Computed values

[r2SCAN+D4] C₁₄H₁₆Cl₂N₂O₆ (P1̄, no. 2) (remark: doubtful): hole effective mass m_h* harmonically averaged over directions = 5.598 m0
[DFT-HSE06] AuInGeSe₂S₂ (C2, no. 5), +0.8% uniaxial strain along [100] (remark: doubtful): hole effective mass m_h* harmonically averaged over directions = 1.286 m0
[mBEEF] RbAgHgTe₂ (I4̄m2, no. 119): hole effective mass m_h* harmonically averaged over directions = 0.984 m0
[HLE17] Cd₅MgSSe₅ (P3m1, no. 156): hole effective mass m_h* harmonically averaged over directions = 0.513 m0
[DFT-r2SCAN] Ga₅AlP₂Sb₄ (C2, no. 5): hole effective mass m_h* harmonically averaged over directions = 0.152 m0
[DFT-PBEsol] K₂SnBr₆ (I4/m, no. 87) (remark: doubtful): hole effective mass m_h* harmonically averaged over directions = 1.452 m0
[r2SCAN+rVV10] Cs₄Pd₂Te₃Se (Cmc2₁, no. 36), Cm order with 50% unlike pairs: hole effective mass m_h* harmonically averaged over directions = 1.937 m0, energy per atom referenced to the Pm atomic arrangement = 2.371 meV/atom
[DFT (LDA)] CuBiO2 (Pma2) (remark: doubtful): hole effective mass m_h* harmonically averaged over directions = 0.645 m0
[AK13] InAlN2 (P3m1): hole effective mass m_h* harmonically averaged over directions = 0.658 m0
[r2SCAN+D3(BJ)] SrPtBr₆ (R3̄m, no. 166): hole effective mass m_h* harmonically averaged over directions = 1.813 m0
[DFT-r2SCAN] Cs2GeCl5Br (I4mm), +1.5% uniaxial strain along [001] (remark: doubtful): hole effective mass m_h* harmonically averaged over directions = 1.573 m0
[DFT-r2SCAN] AgBiSiSe₄ (I4̄, no. 82): hole effective mass m_h* harmonically averaged over directions = 0.485 m0
[EV93] Ba₂CaSb₂ (P3̄m1, no. 164): hole effective mass m_h* harmonically averaged over directions = 0.364 m0
[vdW-DF-C09] CsRbLi2Br4 (Imm2), +1.2% shear strain between [100] and [010] (remark: doubtful): hole effective mass m_h* harmonically averaged over directions = 1.045 m0
[rVV10] C6H16Al2Cl4N2 (P-1): hole effective mass m_h* harmonically averaged over directions = 2.676 m0
[SCAN] Ag4Cd2SnGeS8 (Pm), at 4.5 GPa: hole effective mass m_h* harmonically averaged over directions = 0.460 m0
[WC] LiIn₃P₂Te₂ (P4̄m2, no. 115): hole effective mass m_h* harmonically averaged over directions = 0.236 m0
[MGGAC] Pb₂HfZrO₆ (P4/mmm, no. 123) (remark: doubtful): hole effective mass m_h* harmonically averaged over directions = 0.490 m0
[DFT (LDA)] α-N (Pa3̄, no. 205) (remark: doubtful): hole effective mass m_h* harmonically averaged over directions = 5.896 m0
[rVV10] C4H10NO5Re (Pca21), at 1 GPa (remark: doubtful): hole effective mass m_h* harmonically averaged over directions = 6.123 m0
[DFT (LDA)] CsCl-type CsBr (Pm-3m), -2.4% biaxial strain in the (110) plane, other dimensions held: hole effective mass m_h* harmonically averaged over directions = 0.827 m0, E_strained − E_unstrained = 7.118 meV/atom, average in-plane normal stress (+ tensile, − compressive) = -1.446 GPa
[vdW-DF3-opt2] Sc2VPO8 (I-4m2): hole effective mass m_h* harmonically averaged over directions = 4.960 m0
[TASK] alpha-CdP₂: hole effective mass m_h* harmonically averaged over directions = 0.548 m0
[TASK] Xe (Im3̄m, no. 229) (remark: doubtful): hole effective mass m_h* harmonically averaged over directions = 2.592 m0
[HISS+SOC] C₁₂H₈AgN₅O₃ (C2, no. 5) (remark: doubtful): hole effective mass m_h* harmonically averaged over directions = 4.909 m0
[OFR2] SrSn₂Te₃ (P3̄m1, no. 164): hole effective mass m_h* harmonically averaged over directions = 0.167 m0
[DFT-PBEsol] Mg7Se5Te2 (R3m), +2% uniaxial strain along [11-20]: hole effective mass m_h* harmonically averaged over directions = 0.505 m0, E_strained − E_unstrained = 1.324 meV/atom, stress along the uniaxial loading direction (positive for tension) = 0.758 GPa
[PBEsol+D3] Ag₂ZnSiS₄ (Pc, no. 7), +1.5% uniaxial strain along [001]: hole effective mass m_h* harmonically averaged over directions = 0.922 m0
[mTASK] SrSnTeO₆ (P312, no. 149): hole effective mass m_h* harmonically averaged over directions = 5.076 m0
[DFT-PBEsol] La2NiHgO6 (R-3) (remark: doubtful): hole effective mass m_h* harmonically averaged over directions = 2.112 m0
[DFT-r2SCAN] GaSiO3 (P-31m): hole effective mass m_h* harmonically averaged over directions = 0.604 m0
[DFT-PBEsol] HgWO₄ (I4₁/a, no. 88): hole effective mass m_h* harmonically averaged over directions = 2.124 m0